Calculated properties

Crystal  Symmetry  System  Method  Result
Ge2H6O2S  Cmcm  -1.5% uniaxial strain along [010]  G0W0+BSE  binding energy of the first direct exciton 1.153 eV; energy of the first bright exciton 4.596 eV; refractive index at λ = 589 nm from the Bethe–Salpeter equation 1.779
zinc molybdate  I4$_1$/a, no. 88  -  HSE06+BSE  binding energy of the first direct exciton 0.545 eV; refractive index at λ = 589 nm from the Bethe–Salpeter equation 2.390
CdH$_{12}$TeO$_9$  R3, no. 146  -  HSE06+BSE  binding energy of the first direct exciton 1.782 eV; energy of the first bright exciton 4.151 eV; refractive index at λ = 589 nm from the Bethe–Salpeter equation 1.712
K$_2$ZrTiO$_6$  Cm, no. 8  uniaxial [100] strain of +1.6%  G0W0+BSE  binding energy of the first direct exciton 1.001 eV; energy of the first bright exciton 3.571 eV; refractive index at λ = 589 nm from the Bethe–Salpeter equation 2.017
K3SeO4F  P-43m  -  HSE06+BSE  binding energy of the first direct exciton 2.886 eV; energy of the first bright exciton 4.898 eV; refractive index at λ = 589 nm from the Bethe–Salpeter equation 1.599
Sr$_3$Sb$_2$O$_8$  R$\bar{3}$m, no. 166  +1% biaxial strain parallel to (0001)  G0W0+BSE  binding energy of the first direct exciton 0.942 eV; energy of the first bright exciton 4.450 eV; refractive index at λ = 589 nm from the Bethe–Salpeter equation 1.852
zircon-type scandium vanadate  -  ε = -3.6% along [001], all other strain components zero  HSE06+BSE  binding energy of the first direct exciton 0.494 eV; power reflection coefficient at 589 nm 15.40 %; refractive index at 589 nm 2.292
YGaB$_2$O$_6$  R$\bar{3}$, no. 148  -  HSE06+BSE  binding energy of the first direct exciton 0.959 eV; energy of the first bright exciton 6.475 eV; refractive index at λ = 589 nm from the Bethe–Salpeter equation 1.915